DFT results

We ran DFT-LDA on K₄Na₄SOSe₂ [I4mm] (remark: doubtful) and found that its hole effective mass m$_{h}$* harmonically averaged over directions is 1.507 m₀.
When ordered LiBeP$_{0.5}$As$_{0.5}$ [P4mm] is calculated with AK13, the hole effective mass m$_{h}$* harmonically averaged over directions is 0.409 m₀.
When AgPbBr$_{3}$ [Pm] is calculated with PBEsol+D3(BJ) (remark: doubtful), the hole effective mass m$_{h}$* harmonically averaged over directions is 1.032 m₀.
When AlInSi2S6 [Cm] is calculated with LMBJ, the hole effective mass m$_{h}$* harmonically averaged over directions is 1.425 m₀.
We ran MS2 on ordered Ga$_{0.6}$Al$_{0.4}$P$_{0.6}$As$_{0.4}$ [Imm2] and found that its hole effective mass m$_{h}$* harmonically averaged over directions is 0.269 m₀.
We ran r2SCAN meta-GGA on CsK2BiF6 [R3] (remark: doubtful) and found that its hole effective mass m$_{h}$* harmonically averaged over directions is 3.640 m₀.
We ran DFT-LDA on Cs2TeS2 [Cmc21] and found that its hole effective mass m$_{h}$* harmonically averaged over directions is 0.850 m₀.
When ordered MgSn$_{0.5}$Ge$_{0.5}$AsP [C2] is calculated with DFT-LDA, the hole effective mass m$_{h}$* harmonically averaged over directions is 0.209 m₀.